Simulation summary

r²SCAN run on Y2Pt5Ga (I4mm) finished: C_abs/V of a small sphere in water (400–700 nm) = 13 μm²/μm³, C_abs/V of a small sphere in water (700–1350 nm) = 3.7 μm²/μm³
r²SCAN+U run on Fr2CoF6 (Fm-3m) finished: computed band gap = 2.2 eV
r²SCAN run on Cu2SrSi2 (I4/mmm, No. 139) finished: bulk modulus K = 92 GPa
r²SCAN run on Ta2Fe3Co (R-3m) finished: normalized volume derivative of the magnetic moment, (V/M)(dM/dV) = 1.55, bulk modulus (K) = 203 GPa